ordered Mg0.5Zn0.5S0.5Te0.25Se0.25 in Pm, monoclinic (constrained to the Mg2Cd2S2TeSe lattice) was studied in SCAN, where its computed bandgap energy equals 1.4 eV.

Within WC, Sc4Ag2ZnAl in R-3m, rhombohedral is found to have a computed bandgap energy of 0.0 eV.

MgTeMoO6 in P2_12_12, orthorhombic was studied in DD-r2SCANH, where its computed bandgap energy equals 4.9 eV.

Within revTPSS, La4PTe3 in R-3m, rhombohedral is found to have a computed bandgap energy of 0.0 eV.

Within HSEsol, ordered LaAu2ZnAl0.5Ga0.5 in C222, orthorhombic (strained +5.4% in shear between [100] and [010]) is found to have a computed bandgap energy of 0.0 eV.

Within PBEsol, AlB4N5 in I-4m2 (-1.5% biaxial strain in the (100) plane) is found to have a computed bandgap energy of 3.0 eV.

ZrB12 in Fm-3m, cubic ((111) biaxial strain, ε = +2.4%) was studied in HSE06, where its computed bandgap energy equals 0.0 eV. As measured, unstrained ZrB12 (Fm-3m) has a band gap of 0 eV (a metal, no gap).

YbMnIn5 in P4/mmm, tetragonal was studied in HSE06 (remark: 4f levels left out), where its computed bandgap energy equals 0.0 eV.

Within HSE06, ordered Hf0.5Ti0.5TaSi2 in Pmmm, orthorhombic (constrained to the HfTiV2Si4 lattice) is found to have a computed bandgap energy of 0.0 eV.

Within HSE06, In4Al2Sb3As3 in P-4m2, tetragonal ((001) biaxial strain, ε = -1.2%) is found to have a computed bandgap energy of 0.4 eV.

Within DD-RSH-CAM, Kr in Fm-3m, cubic (at 2 GPa) is found to have a computed bandgap energy of 11.9 eV. Measurements on Kr (solid) at ambient pressure find a band gap of 11.6 eV (ionization to conduction band bottom).

Mg6S3SeTe2 in Cm, monoclinic was studied in TASK, where its computed bandgap energy equals 4.1 eV.

Within M06-SX, SrAg2GeS3Se in P2, monoclinic is found to have a computed bandgap energy of 1.5 eV.

Within HSE12, HfAuCu4 in F-43m is found to have a computed bandgap energy of 0.0 eV.

Within HSE12s, SrFe2Ga5 in Immm, orthorhombic is found to have a computed bandgap energy of 0.0 eV.

ordered W0.75Mo0.25O3 in Pmmm, orthorhombic ((010) biaxial strain, ε = -0.8%) was studied in HSE06@PBE, where its computed bandgap energy equals 2.0 eV.

Within HSE06, Cs2KVBr6 in Fm-3m, cubic (opposite spins on successive (001) layers) is found to have a computed bandgap energy of 2.7 eV.

Mg2ScN in R-3m, rhombohedral was studied in r2SCAN+SOC, where its computed bandgap energy equals 0.0 eV.

NpNi2 in R-3m, rhombohedral (uniaxial strain ∥ [0001]: +0.5%) was studied in PBEsol+SOC, where its computed bandgap energy equals 0.0 eV.

Within HSE12, Pb3SnHgS5 in R3m, rhombohedral is found to have a computed bandgap energy of 1.0 eV.

YNi4Cd in F-43m, cubic ((001) biaxial strain, ε = +1%) was studied in PBEsol, where its computed bandgap energy equals 0.0 eV.

Within GLLB-SC, CTe2 in P4_2/mnm, tetragonal is found to have a computed bandgap energy of 1.7 eV.

Within SCAN0, SrGaAlS4 in P4/nbm, tetragonal is found to have a computed bandgap energy of 4.7 eV.

Hf2Cr3Fe in R-3m was studied in r2SCAN, where its computed bandgap energy equals 0.0 eV.

Within PBEsol, LiHf2Cl6 in P-31m (at 2 GPa) is found to have a computed bandgap energy of 0.0 eV.

Within AM05, AgSbO2 in R-3m is found to have a computed bandgap energy of 0.0 eV.

Mo8Cr in I4/mmm (-2% biaxial strain in the (001) plane) was studied in HSE06, where its computed bandgap energy equals 0.0 eV.

Within r2SCAN, MnPd2 in C2/m is found to have a computed bandgap energy of 0.0 eV.

BiO2 in I4_1/amd, tetragonal was studied in LDA, where its computed bandgap energy equals 0.0 eV. Experiment gives BiO2 (monoclinic, C2/c) an optical gap of 2.0 eV (powder, UV-Vis diffuse reflectance).

Within PBEsol, La3AsS in P2_1/m, monoclinic is found to have a computed bandgap energy of 0.0 eV.

C20H8N2S4 in P2_1/c, monoclinic (at 0.5 GPa) was studied in r2SCAN+rVV10, where its computed bandgap energy equals 2.1 eV.

ε-Co in P4_132, cubic ((110) biaxial strain, ε = -4.5%) was studied in PBEsol+DMFT, where its computed bandgap energy equals 0.0 eV. Experimentally, unstrained Co (P63/mmc) has a band gap of 0 eV (a metal, no gap).